Calculated properties

Q: What does DFT-LDA give for NiAgBi2 (P-3m1)?
A: The average volume per atom is 21.5 Å3/atom.

Q: What does DFT (PBEsol) give for YMn3AlGa3O12 (R-3) (remark: not the ground state)?
A: The average volume per atom is 9.7 Å3/atom.